| formula | symmetry | system | method | calculated band gap [eV] | expt. |
|---|---|---|---|---|---|
| Na₄GaCl₅ | C2/m | (001)-plane biaxial strain: -2% | DFT-HSE06 | 4.6 | - |
| In₂CoNiSn₂ | R3m | (11-20)-plane biaxial strain: -0.8% | DFT (LDA) | 0.0 | - |
| Hf₄Si₂CN | P-3m1 | - | HSE12s | 0.0 | - |
| BaAg₂As₂ | I4/mmm | constrained to the BaMn₂As₂ lattice | DFT-PBEsol | 0.0 | - |
| Fe₆Co₃PdNi₂ | P4/mmm | - | DFT-HSE06 | 0.0 | - |
| GeC | P6₃/mmc | -1.2% uniaxial strain parallel to [0001] | r2SCAN+rVV10 | 0.5 | - |
| Pb₄SnSe₂Te₃ | R-3m | - | DFT-HSE06 | 0.7 | - |
| ZnSnS3 | R-3 | - | rev-vdW-DF2 | 1.0 | - |
| InScZnO₄ | R3m | - | optB86b-vdW | 1.8 | - |
| Sr2InAg4Ga3 | P-4m2 | - | DFT-r2SCAN | 0.0 | - |
| Au₂Ga | Fm-3m | - | BLYP | 0.0 | - |
| chalcopyrite CuGaTe₂ | - | -0.5% uniaxial strain parallel to [110] | GW (G₀W₀@PBE) | 1.0 | unstrained CuGaTe2 (chalcopyrite, I-42d): band gap = 1.24 eV |
| Ti₂AlC MAX phase | P6₃/mmc | - | DFT-PBEsol | 0.0 | band gap = 0 eV (MAX phase, a metal, no gap) |
| Ga₂AlN₂P | P3m1 | at p = 15 GPa | DFT-HSE06 | 0.0 | - |
| Sc₈Si₄TeSe₃ | R-3m | - | DFT-HSE06 | 0.0 | - |
| KLuO2 | P63/mmc | - | AM05 | 3.7 | - |
| Ca₂HfBiO₆ | R3 | +2% uniaxial strain parallel to [1-100] | DFT-PBEsol | 0.0 | - |
| BeSe2 | P63/mmc | at 2 GPa | DFT-HSE06 | 0.0 | - |
| Mg₂CrN₃ | C2/c | - | PBEsol+SOC | 0.0 | - |
| Cd₂HfTiO₆ | R3 | -3% uniaxial strain parallel to [0001] | DSH | 5.5 | - |
| CsB₃S₅ | P1 | - | DFT-r2SCAN | 2.8 | - |
| C17H13F3O5S | P-1 | at 2 GPa | rVV10 | 1.4 | - |
| rutile NiF₂ | - | - | DFT (LDA) | 0.7 | band gap = 9.0 eV |
| ScInTe₂ | P-3m1 | - | DFT-HSE06 | 0.0 | - |